Nb3KO6F3 (C2), start: r²SCAN
functional: G0W0@r2SCAN
quasiparticle weight Z at the Fermi level by G0W0 from r2SCAN: 0.58
narrowing of the bands at the Fermi level by G0W0 from r2SCAN: 5 %
occupied bandwidth by G0W0 from r2SCAN: 0.40 eV